Computed values

Task: estimate the r2SCAN meta-GGA result for Ba2PdGa10 (I4/mmm, No. 139).
Answer: wavelength (dip in reflectance) 600 nm and reflectance (dip in reflectance) 56 %

Q: What does r2SCAN meta-GGA give for MgIrCuAl (F-43m)?
A: The wavelength (dip in reflectance) is 420 nm and the reflectance (dip in reflectance) is 41 %.

Q: What does r2SCAN meta-GGA give for Y2RhZn (P4/mmm, No. 123)?
A: The wavelength (dip in reflectance) is 540 nm and the reflectance (dip in reflectance) is 41 %.

Task: estimate the r2SCAN meta-GGA result for La2Pt5Ga4 (Fmmm).
Answer: wavelength (dip in reflectance) 390 nm and reflectance (dip in reflectance) 36 %

Q: What does r2SCAN meta-GGA give for ordered Hf0.5Ti0.5As (P63mc, No. 186)?
A: The wavelength (dip in reflectance) is 450 nm and the reflectance (dip in reflectance) is 39 %.

Q: What does r2SCAN meta-GGA give for SrNi2Sn2 (C2/m)?
A: The wavelength (dip in reflectance) is 410 nm and the reflectance (dip in reflectance) is 36 %.

Task: estimate the r2SCAN+rVV10 result for Ba3Zr2S6 (R-3c, No. 167).
Answer: wavelength (dip in reflectance) 700 nm and reflectance (dip in reflectance) 11 %

Task: estimate the r2SCAN meta-GGA result for V6RuGa (Pm-3, No. 200).
Answer: wavelength (dip in reflectance) 420 nm and reflectance (dip in reflectance) 56 %

Q: What does r2SCAN meta-GGA give for YMg2Au2Ga2 (R-3m, No. 166)?
A: The wavelength (dip in reflectance) is 610 nm and the reflectance (dip in reflectance) is 38 %.

Task: estimate the r2SCAN+rVV10 result for La3Se2S (P-3m1, No. 164).
Answer: wavelength (dip in reflectance) 550 nm and reflectance (dip in reflectance) 20 %

Task: estimate the r2SCAN meta-GGA result for double perovskite Ba2LuIrO6.
Answer: wavelength (dip in reflectance) 390 nm and reflectance (dip in reflectance) 7 %

Task: estimate the r2SCAN meta-GGA result for Mg3Cu4Al7 (C2/m, No. 12).
Answer: wavelength (dip in reflectance) 740 nm and reflectance (dip in reflectance) 71 %

Q: What does r2SCAN meta-GGA give for Sc5Pd2As (I4/mcm, No. 140)?
A: The wavelength (dip in reflectance) is 420 nm and the reflectance (dip in reflectance) is 34 %.

Task: estimate the r2SCAN meta-GGA result for ordered Ba0.5Ca0.5Au (P4/mmm, No. 123).
Answer: wavelength (dip in reflectance) 500 nm and reflectance (dip in reflectance) 23 %

Q: What does r2SCAN+rVV10 give for Y8GeBi3Te4 (R-3m)?
A: The wavelength (dip in reflectance) is 440 nm and the reflectance (dip in reflectance) is 32 %.

Task: estimate the r2SCAN meta-GGA result for TaNbC2 (R-3m).
Answer: wavelength (dip in reflectance) 430 nm and reflectance (dip in reflectance) 30 %